Calculations on Pb4Zr3TiO12 in No. 1 (carriers: holes) with HSE06 yield a minimum effective mass of holes over all directions at the HSE06 level of 0.71 m_0, a largest principal hole effective mass (HSE06) of 1.06 m_0, an assured DOS mass m_d* for holes from HSE06 of 0.95 m_0, a valence band complexity factor N_v*K* from HSE06 of 2.9, an assured valence-band Fermi surface complexity factor N_v*K* from HSE06 of 1.3 and a minimum vertical separation between the two highest valence bands near the VBM (HSE06) of 0.47 eV.

With r²SCAN with independent particles and HSE06's gap, at long wavelengths, we obtain for RaZrO3 in Pm-3m a long-wavelength birefringence in the independent-particle approximation of 0.000 and a static refractive index in the independent-particle approximation of 2.06.